r2SCAN+rVV10 gives a C atom (in C10H15Sr; bonded to 3 C and Sr; one of 5 alike) of reacted Sr(C5Me5)2 (split into C10H15Sr (on O) and C10H16 (with H from the slab, with no bond to the surface)) on (101) face of alpha-cristobalite SiO2 carrying 4.9 hydroxyls per square nanometre as single silanols (coverage 0.61 per nm²) (remark: other products may be lower) a C-C bond length (min) of 1.42 Å, a maximum bond distance r_max(C–C) of 1.50 Å, a bond length d(C-Sr) of 2.76 Å and a height relative to the topmost heavy atom of the surface before adsorption of 2.9 Å.